Calculated properties

Task: estimate the PET-OMat-S (machine-learned potential) result for Co3 Ir1 Si4 (R3).
Answer: enthalpy of formation -0.59 eV per atom

Task: estimate the DFT-PBE result for Cu5Co4Ni (P4/mmm) (remark: doubtful: it includes the strain energy of another functional's geometry).
Answer: enthalpy of formation 0.25 eV per atom